Simulation summary

1. TaGe2 (tantalum digermanide) (space group P6_222, hexagonal), r2SCAN structure: r2SCAN + Boltzmann transport with a constant mean free path (remark: this method missed its lab check) 295 K Hall concentration (unsigned, from the mean Hall coefficient) 1.56 ×10²² cm⁻³, Hall mobility at 295 K divided by the mean free path in nm 2.30 cm²/(V s)
2. LiCaSi2 (lithium calcium silicide) (space group Pnma, orthorhombic), r2SCAN structure, axes b < a < c: r2SCAN + Boltzmann transport with a constant mean free path (remark: this method missed its lab check; so anisotropic that a polycrystal's value can lie far from the mean) 295 K Hall concentration (unsigned, from the mean Hall coefficient) 1.11 ×10²² cm⁻³, Hall mobility at 295 K divided by the mean free path in nm 2.08 cm²/(V s)
3. D024 Pt3Zr, r2SCAN structure: PBEsol + Boltzmann transport with a constant mean free path (remark: the same calculation in r2SCAN missed its lab check; so anisotropic that a polycrystal's value can lie far from the mean) 295 K Hall concentration (unsigned, from the mean Hall coefficient) 1.25 ×10²² cm⁻³, Hall mobility at 295 K divided by the mean free path in nm 0.768 cm²/(V s)
4. Zr2Ga (space group I4/mcm), r2SCAN structure: HSE06 + Boltzmann transport with a constant mean free path (remark: the same calculation in r2SCAN missed its lab check) 295 K Hall concentration (unsigned, from the mean Hall coefficient) 3.39 ×10²² cm⁻³, Hall mobility at 295 K divided by the mean free path in nm 1.47 cm²/(V s)